Formula	System	Functional	Q<sub>st</sub> [kJ mol⁻¹]
ATS-type SiO2 at 330 K and 3 bar	SF6 alone	r2SCAN-D4	38.6